Simulation summary

crystal	symmetry	theory	result	experiment
cubic Cu3WO6	Pa-3, #205	r²SCAN	calculated density 6.69 g cm⁻³; E_compound − E_competing phases 32 meV atom⁻¹; E_coh per atom 5.03 eV atom⁻¹	density 6620 kg/m³
orthorhombic BiCuTe2	Pnma, #62	r²SCAN+rVV10	calculated density 7.30 g cm⁻³; E_compound − E_competing phases 49 meV atom⁻¹; E_coh per atom 3.04 eV atom⁻¹	-
CsCl-type GdAu	-	r²SCAN	calculated density 12.40 g cm⁻³; E_compound − E_competing phases 38 meV atom⁻¹; E_coh per atom 4.57 eV atom⁻¹; total density of states (TDOS) at EF 0.53 per eV per atom	-
cubic Ba24W6TcSbO48	Fm-3m, #225	r²SCAN	calculated density 6.44 g cm⁻³; E_compound − E_competing phases 95 meV atom⁻¹; E_coh per atom 5.76 eV atom⁻¹	-
trigonal Ti3Mn2Rh	P-3m1, #164	r²SCAN	calculated density 7.21 g cm⁻³; E_compound − E_competing phases 30 meV atom⁻¹; E_coh per atom 4.73 eV atom⁻¹; total density of states (TDOS) at EF 0.38 per eV per atom	-
monoclinic GaAl2As3	Cc, #9	r²SCAN+rVV10	calculated density 4.26 g cm⁻³; E_compound − E_competing phases 4 meV atom⁻¹; E_coh per atom 3.83 eV atom⁻¹	-
rhombohedral Bi3SbTe6	R-3m, #166	r²SCAN+rVV10	calculated density 7.29 g cm⁻³; E_compound − E_competing phases 1 meV atom⁻¹; E_coh per atom 2.78 eV atom⁻¹	-
monoclinic Zr8C3O2	C2/m, #12	r²SCAN	calculated density 6.61 g cm⁻³; E_compound − E_competing phases 76 meV atom⁻¹; E_coh per atom 7.06 eV atom⁻¹; total density of states (TDOS) at EF 0.50 per eV per atom	-